Within r²SCAN, Ni at the (21-31) twin interface of hcp Ru (one solute per 0.93 nm² of boundary area) (remark: not checked against measurements; the host has moments that may be an artifact) is found to have an E<sub>seg</sub>^FS (substitutional site in bulk Ru → most stable site on either fracture surface, negative = bound) of -0.89 eV.